Calculated properties

## monoclinic Mg₇H₁₂F₂ (P2₁/c)
r2SCAN meta-GGA results
bulk elastic modulus: 57 GPa

## orthorhombic Nb₆AgBi (Cmcm)
r2SCAN meta-GGA results
bulk elastic modulus: 110 GPa

## hexagonal Na₃NiAu₂Bi₃ (P-62m)
r2SCAN meta-GGA results
bulk elastic modulus: 47 GPa

## Sc2Nb3Al2Si2 (Pnma)
r2SCAN meta-GGA results
bulk elastic modulus: 134 GPa

## tetragonal CdBeS₂ (I-42d)
r²SCAN+rVV10 results
bulk elastic modulus: 79 GPa

## monoclinic Li₂BeGaAlS₅ (C2)
r²SCAN+rVV10 results
bulk elastic modulus: 59 GPa

## rhombohedral TaV₂C₂ (R-3m)
r2SCAN meta-GGA results
bulk elastic modulus: 252 GPa

## tetragonal GaHfTe (P4/nmm)
GGA-PBEsol results
bulk elastic modulus: 101 GPa

## rhombohedral CoHPO₃ (R-3)
r²SCAN+U+rVV10 results
bulk elastic modulus: 50 GPa

## trigonal Sc₂Pd₃Ga (P-3m1)
r2SCAN meta-GGA results
bulk elastic modulus: 132 GPa

## monoclinic CsSc₁₀Te₁₂ (P2/m)
r²SCAN+rVV10 results
bulk elastic modulus: 38 GPa

## CsPa3O2N4 (P21/m)
r²SCAN+rVV10 results
bulk elastic modulus: 133 GPa

## trigonal Y₂SiBr₂ (P-3m1)
r²SCAN+D4 results
bulk elastic modulus: 25 GPa

## Sb4TeSe5 (Pmn21)
r²SCAN+rVV10 results
bulk elastic modulus: 27 GPa

## tetragonal HfZr₂N₃ (I4/mmm)
r²SCAN+rVV10 results
bulk elastic modulus: 272 GPa

## triclinic LaBi₁₅W₈O₄₈ (P1)
r²SCAN+rVV10 results
bulk elastic modulus: 65 GPa